DFT results

At the LAK on r2SCAN geometries level, an O atom (bonded to 3 In and 1 Zn; 2.72 Å from the defect) at an O vacancy holding two H (charge +2; as one H on metal and a hydroxyl; the missing O was bonded to 3 In and 1 Zn; nearest metals In at 2.0 Å, In at 2.3 Å, In at 2.4 Å, Zn at 2.4 Å and Zn at 3.0 Å) in non-crystalline InGaZnO₄ (remark: such values missed their lab check; a learned potential made the glass) shows a ¹⁷O quadrupolar coupling constant C_Q of 1.43 MHz. According to HSE06 on r2SCAN geometries, an O atom (bonded to 3 In at 2.02 to 2.14 Å) in amorphous mixed oxide of indium, gallium and zinc in the atomic proportions 2:1:1 (defect-free, quenched sample 2) (remark: such values missed their lab check; a learned potential made the glass; the sign means little, as η is near 1) has a ¹⁷O quadrupolar coupling constant C_Q of 5.69 MHz. At the r2SCAN with semicore states level, an O atom (bonded to 3 In and 1 Zn at 2.01 to 2.23 Å) in amorphous mixed oxide of indium, gallium and zinc in the atomic proportions 2:1:3 (defect-free, quenched sample 1) (remark: such values missed their lab check; a learned potential made the glass) shows a ¹⁷O quadrupolar coupling constant C_Q of -1.00 MHz. According to r2SCAN with semicore states, an O atom (bonded to 3 Ga at 1.84 to 1.98 Å) (the 2nd highest in coupling of 4 such) in indium gallium oxide (amorphous, 1 In per 5 Ga) (defect-free, quenched sample 1) (remark: such values missed their lab check; a learned potential made the glass) has a ¹⁷O quadrupolar coupling constant C_Q of 6.16 MHz. At the HSE06 on r2SCAN geometries level, an O atom (bonded to 1 In and 3 Zn; 3.35 Å from the defect) at an O vacancy (charge 0; the missing O was bonded to 2 Ga and 1 Zn; nearest metals Ga at 1.6 Å, Ga at 1.7 Å, Zn at 1.8 Å, Ga at 3.7 Å and Zn at 3.9 Å) in amorphous In-Ga-Zn oxide (In:Ga:Zn = 1:3:2) (remark: such values missed their lab check; a learned potential made the glass; the sign means little, as η is near 1) shows a ¹⁷O quadrupolar coupling constant C_Q of -2.77 MHz. According to LAK on r2SCAN geometries, an O atom (bonded to 2 In and 2 Zn; 3.98 Å from the defect) at an O vacancy (charge +2; the missing O was bonded to 1 In and 3 Zn; nearest metals Zn at 2.0 Å, Zn at 2.0 Å, Zn at 2.3 Å, In at 2.4 Å and In at 3.3 Å) in amorphous mixed oxide of indium, gallium and zinc in the atomic proportions 1:1:2 (remark: such values missed their lab check; a learned potential made the glass; includes a lasting rearrangement of the glass) has a ¹⁷O quadrupolar coupling constant C_Q of 1.48 MHz. According to HSE06 on r2SCAN geometries, an O atom (bonded to 3 In and 1 Zn; 3.26 Å from the defect) at an O vacancy holding one H (charge +1; as H on metal; the missing O was bonded to 3 In and 1 Zn; nearest metals Zn at 2.2 Å, In at 2.2 Å, In at 2.3 Å, In at 2.3 Å and Zn at 3.4 Å) in indium zinc oxide (amorphous, 2 In per 1 Zn) (remark: such values missed their lab check; a learned potential made the glass) has a ¹⁷O quadrupolar coupling constant C_Q of -2.18 MHz. At the r2SCAN level, an O atom (bonded to 2 In and 2 Zn; 3.55 Å from the defect) at an O vacancy holding one H (charge +1; as H on metal; the missing O was bonded to 1 In and 2 Zn; nearest metals Zn at 1.9 Å, In at 2.0 Å, Zn at 2.0 Å, In at 3.2 Å and Zn at 3.3 Å) in indium zinc oxide (amorphous, 1 In per 2 Zn) (remark: such values missed their lab check; a learned potential made the glass) shows a ¹⁷O quadrupolar coupling constant C_Q of 5.29 MHz and an asymmetry ηQ of the quadrupole coupling tensor of 0.45. At the LAK on r2SCAN geometries level, an O atom (bonded to 2 In and 2 Zn; 3.50 Å from the defect) at an O vacancy (charge +2; the missing O was bonded to 1 In and 3 Zn; nearest metals Zn at 1.8 Å, Zn at 2.4 Å, Zn at 2.5 Å, Zn at 2.9 Å and In at 3.2 Å) in amorphous mixed oxide of indium, gallium and zinc in the atomic proportions 5:1:6 (remark: such values missed their lab check; a learned potential made the glass) shows a ¹⁷O quadrupolar coupling constant C_Q of 3.09 MHz. At the LAK on r2SCAN geometries level, an O atom (bonded to 2 In and 1 Ga at 1.84 to 2.13 Å) in amorphous mixed oxide of indium, gallium and zinc in the atomic proportions 2:2:1 (defect-free, quenched sample 7) (remark: such values missed their lab check; a learned potential made the glass) shows a ¹⁷O quadrupolar coupling constant C_Q of 5.53 MHz. At the HSE06 on r2SCAN geometries level, an O atom (bonded to 1 Ga and 3 Zn at 1.85 to 2.11 Å) in amorphous mixed oxide of indium, gallium and zinc in the atomic proportions 1:3:6 (defect-free, quenched sample 3) (remark: such values missed their lab check; a learned potential made the glass; the sign means little, as η is near 1) shows a ¹⁷O quadrupolar coupling constant C_Q of -3.46 MHz. According to HSE06 on r2SCAN geometries, an O atom (bonded to 2 In and 1 Ga; 3.64 Å from the defect) at an O vacancy holding two H (charge +2; as one H on metal and a hydroxyl; the missing O was bonded to 3 In and 1 Ga; nearest metals In at 2.1 Å, Ga at 2.1 Å, In at 2.4 Å, In at 2.6 Å and In at 3.3 Å) in amorphous In-Ga oxide (In:Ga = 2:1) (remark: such values missed their lab check; a learned potential made the glass) has a ¹⁷O quadrupolar coupling constant C_Q of 5.39 MHz. According to LAK on r2SCAN geometries, an O atom (bonded to 1 In and 2 Ga; 3.16 Å from the defect) at an O vacancy holding one H (charge +1; as H on metal; the missing O was bonded to 1 In and 3 Ga; nearest metals Ga at 2.1 Å, Ga at 2.1 Å, In at 2.2 Å, Ga at 2.4 Å and Ga at 3.2 Å) in indium gallium oxide (amorphous, 1 In per 2 Ga) (remark: such values missed their lab check; a learned potential made the glass) has a ¹⁷O quadrupolar coupling constant C_Q of 4.55 MHz. At the LAK on r2SCAN geometries level, an O atom (bonded to 3 In and 1 Ga; 3.08 Å from the defect) at interstitial H (charge +1; as a hydroxyl; nearest metals In at 2.6 Å, In at 2.7 Å, In at 2.8 Å, In at 2.9 Å and In at 3.0 Å) in indium gallium oxide (amorphous, 3 In per 1 Ga) (remark: such values missed their lab check; a learned potential made the glass; includes a lasting rearrangement of the glass) shows a ¹⁷O quadrupolar coupling constant C_Q of -1.15 MHz. According to r2SCAN with semicore states, an O atom (bonded to 2 In, 1 Ga and 1 Zn at 1.88 to 2.39 Å) in amorphous mixed oxide of indium, gallium and zinc in the atomic proportions 3:1:2 (defect-free, quenched sample 5) (remark: such values missed their lab check; a learned potential made the glass) has a ¹⁷O quadrupolar coupling constant C_Q of 3.68 MHz. At the r2SCAN with semicore states level, an O atom (bonded to 2 In and 1 Ga at 1.81 to 2.08 Å) in amorphous mixed oxide of indium, gallium and zinc in the atomic proportions 4:2:3 (defect-free, quenched sample 1) (remark: such values missed their lab check; a learned potential made the glass) shows a ¹⁷O quadrupolar coupling constant C_Q of 5.09 MHz. According to r2SCAN, an O atom (bonded to 2 In and 2 Zn at 1.97 to 2.18 Å) in amorphous mixed oxide of indium, gallium and zinc in the atomic proportions 5:1:3 (defect-free, quenched sample 2) (remark: such values missed their lab check; a learned potential made the glass) has a ¹⁷O quadrupolar coupling constant C_Q of 2.47 MHz and an asymmetry ηQ of the quadrupole coupling tensor of 0.78. At the HSE06 on r2SCAN geometries level, an O atom (bonded to 4 In and 1 Zn; to 3 In and 1 Zn without the defect; 3.89 Å from the defect) at an O vacancy holding one H (charge -1; as H on metal; the missing O was bonded to 2 In and 1 Zn; nearest metals In at 1.6 Å, In at 1.8 Å, Zn at 2.3 Å, In at 3.2 Å and In at 3.3 Å) in indium zinc oxide (amorphous, 1 In per 1 Zn) (remark: such values missed their lab check; a learned potential made the glass; the structure isn't a minimum in HSE06; it may ionize in a larger cell; metals trap two of the electrons, and in HSE06 such forms are almost never as stable as charge +1; the sign means little, as η is near 1) shows a ¹⁷O quadrupolar coupling constant C_Q of 1.35 MHz. At the r2SCAN with semicore states level, an O atom (bonded to 2 In and 2 Ga at 1.90 to 2.51 Å) in amorphous mixed oxide of indium, gallium and zinc in the atomic proportions 4:1:1 (defect-free, quenched sample 3) (remark: such values missed their lab check; a learned potential made the glass) shows a ¹⁷O quadrupolar coupling constant C_Q of 3.71 MHz. At the HSE06 on r2SCAN geometries level, an O atom (bonded to 3 Ga; 3.59 Å from the defect) at an O vacancy (charge +2; the missing O was bonded to 3 Ga; nearest metals Ga at 1.8 Å, Ga at 2.2 Å, Ga at 2.4 Å, Ga at 2.4 Å and Ga at 3.2 Å) in non-crystalline Ga₂O₃ (remark: such values missed their lab check; a learned potential made the glass; includes a lasting rearrangement of the glass) shows a ¹⁷O quadrupolar coupling constant C_Q of 6.27 MHz. At the r2SCAN level, an O atom (bonded to 1 Ga and 2 Zn; 3.70 Å from the defect) at an O vacancy (charge 0; the missing O was bonded to 1 Ga and 2 Zn; nearest metals Zn at 1.5 Å, Ga at 1.6 Å, Zn at 1.8 Å, Zn at 3.4 Å and In at 3.6 Å) in amorphous mixed oxide of indium, gallium and zinc in the atomic proportions 1:1:4 (remark: such values missed their lab check; a learned potential made the glass) shows a ¹⁷O quadrupolar coupling constant C_Q of 4.15 MHz and an asymmetry ηQ of the quadrupole coupling tensor of 0.35. At the LAK on r2SCAN geometries level, an O atom (neighbours In at 2.15 Å (which has 5 O), In at 2.16 Å (4 O), In at 2.23 Å (5 O), In at 2.30 Å (7 O); 2.69 Å from the defect) at an O vacancy holding two H (charge 0; as two H on metals; the missing O was bonded to 4 In; nearest metals In at 2.1 Å, In at 2.4 Å, In at 2.7 Å, In at 2.8 Å and In at 3.5 Å) in non-crystalline In₂O₃ (remark: such values missed their lab check; a learned potential made the glass; includes a lasting rearrangement of the glass) shows a ¹⁷O quadrupolar coupling constant C_Q of -2.49 MHz and an asymmetry ηQ of the quadrupole coupling tensor of 0.76. At the LAK on r2SCAN geometries level, an O atom (bonded to 3 In; 3.10 Å from the defect) at interstitial H (charge +1; as a hydroxyl; nearest metals In at 2.5 Å, In at 2.6 Å, Zn at 2.8 Å, In at 3.1 Å and Ga at 3.3 Å) in amorphous In-Ga-Zn oxide (In:Ga:Zn = 10:1:1) (remark: such values missed their lab check; a learned potential made the glass) shows a ¹⁷O quadrupolar coupling constant C_Q of 2.09 MHz.